Calculated properties

compound  case  method  Mn-O distance (center to ligand) [Å]  shortest Mn-C distance (center to ligand) [Å]  longest Mn-C distance (center to ligand) [Å]  smallest C-Mn-C angle [degrees]  largest C-Mn-C angle [degrees]  smallest C-Mn-O angle [degrees]
gaseous Mn(OH)(CO)3⁻  doublet, anion of: tricarbonyl(hydroxo)manganese  ωB97X-D3(BJ)  1.863  1.772  1.799  88  99  116
gaseous Mn(OH)(CO)3⁺  sextet, cation of: tricarbonyl(hydroxo)manganese  ωB97X-D3(BJ)  1.793  2.290  2.318  105  107  105